Si–Ge bond cleavage in SiH$_{2}$(GeH$_{3}$)-GeH$_{3}$ (a cluster model of SiGe) by HF$_{2}$⁻ in aqueous solution, 3 additional explicit water molecules, 1 M etchant, associative mechanism by ωB97M-V/C-PCM//B3LYP-D4 (remark: this method missed its lab check; rough, as its top isn't a saddle; ωB97M-V's barriers for Ge and SiGe are far above those from measured etch rates) -> Gibbs free energy of activation ΔG‡ at 25 °C for the greatest climb from the reactants or any previously reached minimum 79.9 kJ mol⁻¹, log10 of the per-bond transition state theory rate in s⁻¹ at 25 °C in 1 M etchant -1.2
aqueous cleavage of the Si-N bond of Si(OH)3-NH2 (a cluster model of silicon nitride) by water (helped by NH4⁺), 3 additional explicit water molecules, 1 M etchant, associative mechanism by DLPNO-CCSD(T)/CBS//B3LYP-D4 plus ωB97M-V/SMD solvation (remark: this method missed its lab check; ωB97M-V's Si-N barriers are far below those from measured etch rates) -> Gibbs free energy of activation ΔG‡ at 25 °C for the greatest climb from the reactants or any previously reached minimum 44.4 kJ mol⁻¹, log10 of the per-bond transition state theory rate in s⁻¹ at 25 °C in 1 M etchant 5.0